Computed values

| Formula | Symmetry | Functional | Result |
|---|---|---|---|
| Ca₂MgPt₃Zn₄ | P4̄m2 | r2SCAN | partial DOS of Ca 3d states at E_F per eV and Ca atom 0.32; partial DOS of Pt 5d states at E_F per eV and Pt atom 0.17; partial DOS of Zn 3d states at E_F per eV and Zn atom 0.007 |
| CaIrZn | Imma | r2SCAN | partial DOS of Ca 3d states at E_F per eV and Ca atom 0.29; partial DOS of Ir 5d states at E_F per eV and Ir atom 1.02; partial DOS of Zn 3d states at E_F per eV and Zn atom 0.019 |
| Ta6CrRh | I4/mmm | r2SCAN | partial DOS of Ta 5d states at E_F per eV and Ta atom 0.48; partial DOS of Cr 3d states at E_F per eV and Cr atom 0.66; partial DOS of Rh 4d states at E_F per eV and Rh atom 0.43 |
| WCrFeAl | F4̄3m | r2SCAN | partial DOS of W 5d states at E_F per eV and W atom 0.27; partial DOS of Cr 3d states at E_F per eV and Cr atom 0.81; partial DOS of Fe 3d states at E_F per eV and Fe atom 0.67; partial DOS of Al 3p states at E_F per eV and Al atom 0.063 |
| Ac2GeTe | R-3m | r²SCAN+rVV10 | partial DOS of Ac 6d states at E_F per eV and Ac atom 0.034; partial DOS of Ac 5f states at E_F per eV and Ac atom 0.011; partial DOS of Ge 4s states at E_F per eV and Ge atom 0.00; partial DOS of Ge 4p states at E_F per eV and Ge atom 0.088; partial DOS of Te 5s states at E_F per eV and Te atom 0.00; partial DOS of Te 5p states at E_F per eV and Te atom 0.017 |
| Bi₅Sb₂O₁₂ | C2/m | r2SCAN | partial DOS of Bi 6s states at E_F per eV and Bi atom 0.003; partial DOS of Bi 6p states at E_F per eV and Bi atom 0.10; partial DOS of Sb 5s states at E_F per eV and Sb atom 0.16; partial DOS of Sb 5p states at E_F per eV and Sb atom 0.009; partial DOS of O 2p states at E_F per eV and O atom 0.039 |
| Sc₅O₇ | C2/m | r2SCAN | partial DOS of Sc 3d states at E_F per eV and Sc atom 0.25; partial DOS of O 2p states at E_F per eV and O atom 0.016 |
| Ta₂NbB₆ | P6/mmm | r2SCAN | partial DOS of Ta 5d states at E_F per eV and Ta atom 0.62; partial DOS of Nb 4d states at E_F per eV and Nb atom 0.88; partial DOS of B 2p states at E_F per eV and B atom 0.13 |